- CoGe4 [P3121]: GGA-PBEsol (remark: without LO-TO splitting) highest optical phonon frequency at Γ 267 cm^-1
- Ta2OsIr2NiZn2 [C222], ordered P-4m2 structure: BEEF-vdW D(E) averaged from about 0.4 eV below to about 0.4 eV above EF 0.449 states/eV per atom
- Ni2CuIn4 [R-3m], in the unit cell of Ni2CuSn4: r²SCAN elastic stiffness c33 109.4 GPa, elastic stiffness c44 38.20 GPa, ν_VRH 0.376, polycrystalline longitudinal elastic wave velocity vl 3.885 km/s, polycrystalline transverse sound velocity 1.734 km/s, Debye temperature (elastic) 219.7 K
- GeSe3 [P21/m], biaxial ε∥ = +0.8%, (001) plane: rev-vdW-DF2 average volume per atom 25 Å³ per atom